{"formula": "one He atom on free-standing graphene with a six-atom hole (one ring)", "case": "in its physisorption well", "xc": "rev-vdW-DF2 on r2SCAN+rVV10 geometries", "size of the largest atomic moment that opposes the main one (in its PAW sphere) [μB]": 0.51, "size of the largest atomic moment (in its PAW sphere) [μB]": 0.51}
{"formula": "one Ar atom on free-standing graphene with a six-atom hole (one ring)", "case": "in its physisorption well", "xc": "rev-vdW-DF2 on r2SCAN+rVV10 geometries", "size of the largest atomic moment that opposes the main one (in its PAW sphere) [μB]": 0.52, "size of the largest atomic moment (in its PAW sphere) [μB]": 0.52}
{"formula": "one H2 molecule on free-standing graphene with a six-atom hole (one ring)", "case": "dissociated and chemisorbed", "xc": "rev-vdW-DF2 on r2SCAN+rVV10 geometries", "remark": "one such state, which may not be the lowest", "size of the largest atomic moment that opposes the main one (in its PAW sphere) [μB]": 0.52, "size of the largest atomic moment (in its PAW sphere) [μB]": 0.52}